Simulation summary

## reaction Rh(acac)(cod)* → Rh(cod)* + acac* on Rh(211) precovered with 11.2 H per nm², 1.78 nm² cell, acac: acetylacetonate, cod: 1,5-cyclooctadiene
optB88-vdW//rev-vdW-DF2 results
remark: the same calculation in rev-vdW-DF2 missed its lab check on clean surfaces' barriers; only an estimate, as no saddle converged
activation barrier from the adsorbed reactant: 0.06 eV

## N2O(ads) → N2(ads) + O(ads) on Ru(0001) at a CH2CHCHCH2 precoverage of 2.0 nm⁻², cell cross-section 1.02 nm^2
RPBE//rev-vdW-DF2 results
activation barrier from the adsorbed reactant: 0.17 eV
reverse activation barrier from the separately adsorbed products: 3.04 eV
energy of the transition state relative to the gas-phase reactant: -0.19 eV

## reaction IrCp(CO)2* → Ir(cyclo[CCHCHCHCH])(CO)2* + H* on Ir(211) precovered with 5.5 H per nm², cell cross-section 1.82 nm^2
optB88-vdW//rev-vdW-DF2 results
remark: the same calculation in rev-vdW-DF2 missed its lab check on clean surfaces' barriers; an adsorbate's ring lies on the surface, and has nearly left its metal
activation barrier from the adsorbed reactant: 0.72 eV